Computed values

Task: estimate the r2SCAN+rVV10 result for La<sub>3</sub>Au<sub>3</sub>Sb<sub>4</sub> (space group #220).
Answer: average La Bader charge 1.63 e, average Au Bader charge -1.00 e and average Sb Bader charge -0.47 e

Q: What does r²SCAN give for BiMgF5 (space group Immm)?
A: The hole effective mass along [100] is 0.98 m₀.